First-principles data

CdBeTe2 (space group I-42d) by r²SCAN -> magnetic moment 0.00 μB/atom
orthorhombic Al4Ge3O12 (space group I222, No. 23) by r²SCAN -> magnetic moment 0.00 μB/atom
orthorhombic Y3O4F (space group Cmc2_1, No. 36) by r²SCAN -> magnetic moment 0.00 μB/atom
hexagonal CsTh6Al7Ge2Si9 (space group P-6m2, No. 187) by r²SCAN -> magnetic moment 0.00 μB/atom
tetragonal SrCaF4 (space group P4/mmm, No. 123) by r²SCAN -> magnetic moment 0.00 μB/atom
rhombohedral NiTi(BO3)2 (space group R-3, No. 148) by r²SCAN+U -> magnetic moment 0.00 μB/atom
orthorhombic YCoGeO5 (space group Pbam, No. 55) by r²SCAN -> magnetic moment 0.00 μB/atom
rhombohedral SiS2F12 (space group R-3, No. 148) by r²SCAN+rVV10 -> magnetic moment 0.00 μB/atom
triclinic AgAu3V4O16 (space group P-1, No. 2) by r²SCAN -> magnetic moment 0.00 μB/atom
tetragonal Tb2Pd2Sn (space group P4/mbm, No. 127) by r²SCAN (remark: 4f moments left out) -> magnetic moment 0.00 μB/atom
L12 NbIr3 by r²SCAN -> magnetic moment 0.00 μB/atom
rhombohedral Rb7Ga(BF4)Br7 (space group R3m, No. 160) by r²SCAN+rVV10 -> magnetic moment 0.00 μB/atom
monoclinic AgPS3 (space group C2/m, No. 12) by r²SCAN+rVV10 -> magnetic moment 0.00 μB/atom
monoclinic CaAs2O6 (space group C2/c, No. 15) by r²SCAN -> magnetic moment 0.00 μB/atom
rhombohedral KBa8Cu8P8 (space group R3m, No. 160) by r²SCAN+rVV10 -> magnetic moment 0.00 μB/atom
hexagonal ZrNbC2 (space group P6_3/mmc, No. 194) by r²SCAN -> magnetic moment 0.00 μB/atom